Calculated properties

bare monoclinic HfO2(-111), C atom (bonded to 2 C and F; one of 2 alike) of intact adsorbed hexafluorobutadiene, coverage 0.76 per nm²; HSE06 ΔSCF on r2SCAN+rVV10 geometries (remark: its lab check passed, but had no case like this; at best metastable, as a reacted form is lower); C 1s BE (vs. E_vac of the adsorbate-free surface, one-point calibration to experiment) 292.49 eV
OH-terminated anatase TiO₂(001) (4.7 terminal OH nm⁻²), C atom (in C4H13N2Si; bonded to 3 H and N; 2.2 Å above the adsorbate-free surface's top heavy atom) of the adsorbed product of the step O-H* + SiH(NMe2)3 → O-SiH(NMe2)2* + HNMe2, surface coverage 0.78 nm⁻²; HSE06 ΔSCF on r2SCAN+rVV10 geometries (remark: its lab check passed, but had no case like this; the real surface's full reconstruction is left out; the product may have lower forms); C 1s BE (vs. E_vac of the adsorbate-free surface, one-point calibration to experiment) 290.78 eV
hydroxylated α-Al2O3(0001), with 15.3 bridging OH per nm², C atom (in a molecule with no bond to the surface; bonded to 3 C and Hf; one of 2 alike) of intact adsorbed Hf(MeCp)2Me(OMe), coverage 0.73 per nm²; r2SCAN ΔSCF on r2SCAN+rVV10 geometries (remark: its lab check passed, but had no case like this); C 1s BE (vs. E_vac of the adsorbate-free surface, one-point calibration to experiment) 289.15 eV
bare 4H-SiC(11-20), C atom (in C2H5; bonded to 3 H and C) of reacted ZnEt2 (split into C2H5Zn (on C and Si) and C2H5 (on Si)), coverage 0.93 per nm²; PBEsol ΔSCF on r2SCAN+rVV10 geometries (remark: its lab check passed, but had no case like this; other products may be lower); C 1s BE (vs. E_vac of the adsorbate-free surface, one-point calibration to experiment) 290.21 eV; C 1s binding energy shift relative to the substrate peak 2.11 eV
α-cristobalite SiO₂(101) surface with 4.9 OCH₃ groups per nm², C atom (in C2H6Al; bonded to 3 H and Al; one of 2 alike) of reacted AlMe3 (split into C2H6Al (on O) and C2H6 (with CH3 from the slab, with no bond to the surface)), surface coverage 0.61 nm⁻²; PBEsol ΔSCF on r2SCAN+rVV10 geometries (remark: its lab check passed, but had no case like this; other products may be lower); C 1s BE (vs. E_vac of the adsorbate-free surface, one-point calibration to experiment) 287.70 eV
bare Ge(100), with buckled dimers (p(2×2)), C atom (in CH3; bonded to 3 H, and to Ge of the surface) of the adsorbed product of the step AlMe3 → AlMe2* + Me*, coverage 0.78 per nm²; HSE06 ΔSCF on r2SCAN+rVV10 geometries (remark: its lab check passed, but had no case like this; the product may have lower forms); C 1s BE (vs. E_vac of the adsorbate-free surface, one-point calibration to experiment) 288.57 eV
bare Ru(0001), C atom (bonded to 2 H, N and C; C-N 1.47 Å, C-C 1.53 Å; one of 3 alike) of intact adsorbed Zr(NEtMe)4, coverage 0.63 per nm²; RPBE ΔSCF on r2SCAN+rVV10 geometries (remark: its lab check passed, but had no case like this); C 1s binding energy (referenced to the Fermi level, calibrated to one measured line) 285.34 eV
hydroxylated monoclinic ZrO2(-111), with 4.5 bridging OH per nm², C atom (in C3H9NOZr; bonded to 3 H and C) of the adsorbed product of the step (O)2Zr(NEtMe)2* + H2O → (O)2Zr(NEtMe)(OH)* + HNEtMe (earlier: Zr(NEtMe)4 binds at O-H and loses NEtMe as HNEtMe, then the grafted group loses NEtMe as HNEtMe to another O-H), coverage 0.75 per nm²; HSE06 ΔSCF on r2SCAN+rVV10 geometries (remark: its lab check passed, but had no case like this; the product may have lower forms); C 1s BE (vs. E_vac of the adsorbate-free surface, one-point calibration to experiment) 289.50 eV
clean AlN(10-10), C atom (in C12H10Co2O6; bonded to H, 2 C and 2 Co) of reacted dicobalt hexacarbonyl tert-butylacetylene (rearranged), surface coverage 0.59 nm⁻²; HSE06 ΔSCF on r2SCAN+rVV10 geometries (remark: its lab check passed, but had no case like this; other products may be lower; less sure, as electrons probably drifted into a level that the hole pulls down); C 1s BE (vs. E_vac of the adsorbate-free surface, one-point calibration to experiment) 290.38 eV
F/Si(100)-(2×1) (1 ML, one F per dimer atom), C atom (bonded to H, 2 C and O) of intact adsorbed AlMe2(OiPr), surface coverage 0.85 nm⁻²; PBEsol ΔSCF on r2SCAN+rVV10 geometries (remark: its lab check passed, but had no case like this; at best metastable, as a reacted form is lower; less sure, as electrons probably drifted into a level that the hole pulls down); C 1s BE (vs. E_vac of the adsorbate-free surface, one-point calibration to experiment) 292.77 eV
pristine Cu(110), C atom (in C2H5Zn; bonded to 3 H and C) of the adsorbed product of the step ZnEt2 → ZnEt* + Et*, surface coverage 0.93 nm⁻²; RPBE ΔSCF on r2SCAN+rVV10 geometries (remark: its lab check passed, but had no case like this; the product may have lower forms); C 1s binding energy (referenced to the Fermi level, calibrated to one measured line) 284.34 eV
clean NiSi(010) slab (Miller indices referred to the Pnma cell with b shortest), C atom (bonded to 3 C and O) of intact adsorbed tBuOH, surface coverage 0.89 nm⁻²; r2SCAN ΔSCF on r2SCAN+rVV10 geometries (remark: its lab check passed, but had no case like this; the thin slab distorts; the surface is metastable, as it has a lower form); C 1s binding energy (referenced to the Fermi level, calibrated to one measured line) 287.41 eV
bare (0001) β-Si₃N₄, C atom (bonded to H and 2 C, and to Si of the surface) of intact adsorbed RuCp2, surface coverage 0.67 nm⁻²; PBEsol ΔSCF on r2SCAN+rVV10 geometries (remark: its lab check passed, but had no case like this; the surface is metastable, as it has a lower form; partly dissociated, with a bond stretched by over 18%); C 1s BE (vs. E_vac of the adsorbate-free surface, one-point calibration to experiment) 289.73 eV